DFT results

The N–Si complex (Nᵢ–Si(Hf)) in monoclinic HfO₂ (C1 geometry, q = +2) was studied in PBEsol at r2SCAN's lattice, where its mean separation of the defect's nitrogen atom from 2 neighbouring oxygen atoms equals 1.315 Å and its mean separation of the defect's silicon atom from 2 neighbouring oxygen atoms equals 1.671 Å.

The vacancy–N complex (V(In)–N(O)) in bixbyite In₂O₃ (C1 geometry, q = +4) was studied in r²SCAN (remark: further local modes may be missing), where its mean separation of the defect's nitrogen atom from 2 neighbouring oxygen atoms equals 1.234 Å and its total spin magnetic moment equals 0 μB.

Within PBEsol at r2SCAN's lattice, the N–Ga complex (N(O)–Ga(Zr)) in monoclinic ZrO₂ (charge state +2, 3-fold coordinated O site, C1 symmetry) is found to have a mean separation of the defect's nitrogen atom from 2 neighbouring oxygen atoms of 1.423 Å.

A N-for-O substitution in InGaZnO₄ (space group P2/m, no. 10) (row-ordered Ga/Zn, charge state +4, C1 symmetry) was studied in PBEsol at r2SCAN's lattice (remark: further local modes may be missing), where its mean separation of the defect's nitrogen atom from 2 neighbouring oxygen atoms equals 1.360 Å.